gaseous OsCl⁻ (anion of: osmium monochloride) was studied in ωB97M-V//ωB97X-D3(BJ), where its ground-state multiplicity equals 5.
a single cobalt adatom at an A-type step, with its square microfacet, on Cu(111) was studied in transition-state theory on PBEsol with r²SCAN+rVV10's prefactor (remark: the same calculation in r2SCAN+rVV10 missed its lab check on barriers; only a scale, as the barrier is under 3 kT), where its on-terrace surface-diffusion hopping rate per path at 25 °C equals 2.3e+11 s⁻¹, its on-terrace surface-diffusion hopping rate per path at 100 °C equals 3.4e+11 s⁻¹, its on-terrace surface-diffusion hopping rate per path at 250 °C equals 5.3e+11 s⁻¹ and its on-terrace surface-diffusion hopping rate per path at 400 °C equals 6.8e+11 s⁻¹.